DFT results

HSE06 ΔSCF on r2SCAN geometries gives Sc_B in cubic AsB (charge 0, atom: As with 3 B at 2.10 Å and 1 Sc at 2.91 Å, 1.9 Å from the defect) (remark: such values missed their lab check; one k-point can split like atoms by about 0.3 eV) an As 3d core-level binding energy shift from the defect-free crystal of -0.90 eV.
PBEsol ΔSCF on HSE06 geometries gives an As atom (bonded to 1 Si at 2.52 Å, 1 Ga at 2.59 Å and 2 In at 2.63 to 2.67 Å; bonded to the added Si; 1.9 Å into the In0.5Ga0.5As from the interface) at a Ga dangling bond (backed by two As and one O) with Si in place of the Ga (charge +1; spin moment 1 μB; 0.5 Å into the In0.5Ga0.5As from the interface) in a stack of Al2O3 film on a cation-terminated (001) In0.5Ga0.5As substrate (remark: atoms' shifts narrowly missed their lab check; one small model of the interface; the alloy is an ordered stand-in; the mean of any spin-split line; the defect has rebonded away from its first site) an As 3d binding energy shift with respect to the same atom without the defect of 0.36 eV.
PBEsol ΔSCF on r2SCAN geometries gives the C_As-Ga_As associate in zinc-blende AsGa (charge -1, atom: As with 4 Ga at 2.45 to 2.51 Å, 3.9 Å from the defect) (remark: such values missed their lab check; one k-point can split like atoms by about 0.3 eV) an As 3d core-level binding energy shift from the defect-free crystal of -0.37 eV.